{"formula": "Sc2PBi", "sg": "P6_3/mmc, #194", "case": "Sn_Bi, substituted fraction x = 1/8", "xc": "hybrid DFT (HSE06)", "density of states within about 0.4 eV of the Fermi energy [states/eV per atom]": 0.360}